DFT results

We ran optB88-vdW//r2SCAN+rVV10 on the reaction Ru(tmm)(CO)3 → Ru(tmm)(CO)2* + CO (Ru(tmm)(CO)3 = tricarbonyl(trimethylenemethane)ruthenium) at a full inhibitor layer of ethanol (bound by EtOH + OH* → C2H5O* + H2O; 4.5 per nm²) on hydroxylated m-ZrO2(-111) with 4.5 bridging OH/nm² (lateral cell area: 1.33 nm²) (remark: not checked against measurements; other bonds change too) and found that its energy change of reaction from isolated reactants to adsorbed products is 2.41 eV and its ΔEr for non-interacting reactants going to non-interacting products is 1.58 eV.

When MoCl5 adsorbed on a full inhibitor layer of FC6H4NH2 (bound by FC6H4NH2 + OH* → C6H5NF* + H2O; 3.6 per nm²), less one molecule per cell, on amorphous Al2O3 with 7.2 OH per 100 Å² of surface (A = 1.11 nm², P = 10 Pa) is calculated with transition-state theory on rev-vdW-DF2//r2SCAN+rVV10 (remark: not checked against measurements; one patch of a glass that a learned potential made; the slab has a lower form; with estimated vibrations), the common logarithm of the fraction of sites occupied by the intact molecule at equilibrium at 400 °C, disregarding reactions is -9.3.

We ran transition-state theory on rev-vdW-DF2//r2SCAN+rVV10 on the reaction WCl5 → WCl4* + Cl* at a full inhibitor layer of aniline (bound by aniline → C6H6N* + ½ H2; 2.7 per nm²) on clean tungsten (110) surface (A = 1.48 nm², P = 10 Pa) (remark: not checked against measurements; may include the layer's own decomposition; other bonds change too; the adsorbed precursor is ionized, so this holds only at about one per cell; the product can fall back, so it assumes a further step that takes 1 s; with estimated vibrations) and found that its log10 of the site-normalised net rate (s⁻¹) at 250 °C, parallel reactions not considered is 4.1.

When the reaction Ru(tmm)(CO)3 → C7H5O3Ru* + H* (by C-H scission; Ru(tmm)(CO)3 = tricarbonyl(trimethylenemethane)ruthenium) at a full inhibitor layer of 1,3-dimethylimidazol-2-ylidene (bound by IMe → C5H7N2* + ½ H2; 3.8 per nm²), less one molecule per cell, on clean ruthenium (0001) surface (A = 1.57 nm², P = 10 Pa) is calculated with transition-state theory on optB88-vdW//r2SCAN+rVV10 (remark: not checked against measurements; the top may be a constrained point on the way into the layer; with estimated vibrations), the Arrhenius activation energy referenced to the adsorbed state at 250 °C is 0.87 eV, the log10 of the rate constant from the adsorbed state in s⁻¹ at 250 °C is 4.1, the log10(k_−1/s⁻¹) for the reverse step at 250 °C is 5.6 and the decadic logarithm of the reaction probability per incident molecule at 250 °C is -5.2.

When the reaction Cl* + MoF6 → F* + MoF5Cl on Cl-terminated monoclinic HfO2(-111) (2.3 terminal and 6.9 bridging Cl nm⁻²) (A = 1.31 nm², P = 10 Pa) is calculated with transition-state theory on rev-vdW-DF2//r2SCAN+rVV10 (remark: this method missed its lab check on sticking probabilities; includes the strain of a crowded layer; the saddle covers only part of the step), the Arrhenius activation energy referenced to the adsorbed state at 250 °C is 0.94 eV, the log10 of the rate constant from the adsorbed state in s⁻¹ at 250 °C is 1.3, the log10(k_−1/s⁻¹) for the reverse step at 250 °C is 0.7 and the decadic logarithm of the reaction probability per incident molecule at 250 °C is -12.6.

We ran r2SCAN+rVV10 on the reaction C2H5O* → C2H4O + H* at a full inhibitor layer of ethanol (bound by EtOH → C2H5O* + ½ H2; 5.9 per nm²) on clean molybdenum (110) surface (lateral cell area: 1.54 nm²) (remark: this method missed its lab check on layers' densities and losses) and found that its maximum activation energy from any minimum along the reaction path is 0.73 eV and its E_des of the gaseous product is 1.76 eV.

When the reaction Mo(cht)(CO)3 → C10H7MoO3* + H* (by C-H scission, on the surface's metal atoms; Mo(cht)(CO)3 = tricarbonyl(cycloheptatriene)molybdenum) at a full inhibitor layer of trimethoxy(propyl)silane (bound by Si(nPr)(OMe)3 → SiC5H13O2* + CH3O*; 1.7 per nm²) on clean TiN (100) facet (lateral cell area: 1.78 nm²) is calculated with optB88-vdW//r2SCAN+rVV10 (remark: not checked against measurements), the energy change of reaction from isolated reactants to adsorbed products is 0.63 eV.

We ran transition-state theory on optB88-vdW//r2SCAN+rVV10 on the reaction O-H* + RuO4 → O-RuO3(OH)* at a full inhibitor layer of (dimethylamino)dimethyl(octyl)silane (bound by SiMe2(nOct)(NMe2) + H* → SiC10H23* + C2H7N; 2.8 per nm²), less one molecule per cell, on amorphous SiO2 with 4.1 OH per 100 Å² of surface (A = 1.45 nm², P = 10 Pa) (remark: not checked against measurements; an unconfirmed saddle; one patch of a glass that a learned potential made; the product can fall back, so it assumes a further step that takes 1 s; the reference layer relaxed to a lower form; the slab has a lower form; with estimated vibrations) and found that its log10 of the site-normalised net rate (s⁻¹) at 150 °C, parallel reactions not considered is -21.8, its log10 of the site-normalised net rate (s⁻¹) at 250 °C, parallel reactions not considered is -19.9 and its log10 of the site-normalised net rate (s⁻¹) at 350 °C, parallel reactions not considered is -18.7.

We ran ωB97M-V//r2SCAN+rVV10 on H2 adsorbed on amorphous Si3N4 with 4.3 NH2 and 4.3 NH per nm², carrying the product of N-H* + CoCp2 → N-Co(C5H5)* + CpH (lateral cell area: 1.16 nm²) (remark: not checked against measurements; a bond of the adsorbed molecule is much longer than in the gas; includes a rearrangement of the surface; one patch of a glass that a learned potential made; the precursor's own reaction is doubtful; the reference surface relaxed to a lower form; the slab has a lower form) and found that its energy of molecular adsorption, with negative values meaning bound is -0.27 eV.

We ran r2SCAN+rVV10 on MoCl5 adsorbed on a full inhibitor layer of acetic acid (bound by AcOH + OH* → C2H3O2* + H2O; 3.4 per nm²), less one molecule per cell, on amorphous WO3 with 4.1 × 10¹⁴ OH/cm² (model of W native oxide) (lateral cell area: 1.46 nm²) (remark: not checked against measurements; one patch of a glass that a learned potential made) and found that its energy of molecular adsorption, with negative values meaning bound is -1.09 eV.

We ran transition-state theory on r2SCAN+rVV10 on the reaction [C4H9S]* + Hf(NMe2)4 → NMe2* + [C4H9S]Hf(NMe2)3* (Hf(NMe2)4 = tetrakis(dimethylamido)hafnium) at a full inhibitor layer of butanethiol (bound by BuSH → C4H9S* + ½ H2; 5.9 per nm²) on clean copper (100) surface (A = 1.01 nm², P = 10 Pa) (remark: not checked against measurements; a higher saddle may lie on the way; a surface atom is drawn up, over an unknown barrier; an inhibitor lifts off the surface, over an unknown barrier; from a constrained structure, not a true saddle; includes a rearrangement of the surface; the top may be a constrained point on the way into the layer; with estimated vibrations) and found that its Arrhenius activation energy referenced to the adsorbed state at 250 °C is 2.96 eV, its log10 of the first-order pre-exponential factor for reaction of the adsorbed species in s⁻¹ at 250 °C is 9.9, its log10 of the rate constant from the adsorbed state in s⁻¹ at 250 °C is -18.7 and its log10 of the one-way (forward) rate per site in s⁻¹ at 250 °C, with no reverse reaction is -27.9.

We ran rev-vdW-DF2//r2SCAN+rVV10 on RuO4 adsorbed on bare TiC(100) (1.21 nm² cell) (remark: not checked against measurements; a structure isn't fully relaxed) and found that its energy of molecular adsorption, with negative values meaning bound is -3.92 eV.